Computed values

Within PBE, tetragonal Co2PtAl4 (P4/mmm) is found to have a density of 7.04 g/cc, an energy relative to the most stable decomposition products of 79 meV/atom, an E_coh of 4.82 eV per atom and a total DOS at the Fermi energy of 0.51 per eV per atom. Within r2SCAN, Cr2SbAsO6 (P-3) is found to have a density of 4.54 g/cc, an energy relative to the most stable decomposition products of 1 meV/atom and an E_coh of 4.84 eV per atom. GeSbI2 (P-3m1) was studied in r2SCAN+rVV10, where its density equals 5.24 g/cc, its energy relative to the most stable decomposition products equals 38 meV/atom and its E_coh equals 2.65 eV per atom. ThGeSi (Cmcm) was studied in PBE, where its density equals 8.03 g/cc, its energy relative to the most stable decomposition products equals 35 meV/atom, its E_coh equals 5.45 eV per atom and its total DOS at the Fermi energy equals 0.36 per eV per atom.